Formula  System  Functional  Remark  Number of electrons transferred from the defect to the electrode (Bader)  d_min of the Y atom (bond to O) [Å]  Bader effective charge of the Y atom (negative = electrons gained) [e]
Y on Hf's site in a stack of monoclinic HfO2(010) between TiN(001) electrodes with 7.5 more O per nm²  distance to the outermost electrode plane 3.1 Å, interface 1, in HfO2 (monoclinic), coordination 7 O, sheet density 9.4×10¹³ cm⁻²  DFT (r2SCAN)  one site in one model  -0.31  2.180  2.22